Within r²SCAN molecular dynamics, the recoil ejection of Br from the surface of initially clean Cu(110) surface with Br at a coverage of 1.4 × 10¹⁴ cm⁻² (0.72 nm² slab at 0 K, outermost Br with 2 bonds to substrate Cu, launched at 3.864 eV along the outward normal, single run) is found to have a maximum force opposing ejection of the Br atom of 1.81 eV/Å, a Br rise at F_max of 0.60 Å, a θ_exit (from the surface normal, as the Br comes clear) of 0 deg, a lateral translational energy of Br upon detachment from the surface of 0.00 eV, an E_kin of the slab at the instant the ejected Br clears the surface of 0.14 eV and a largest substrate-atom displacement u_max at the instant the emitted Br gets clear of 0.18 Å.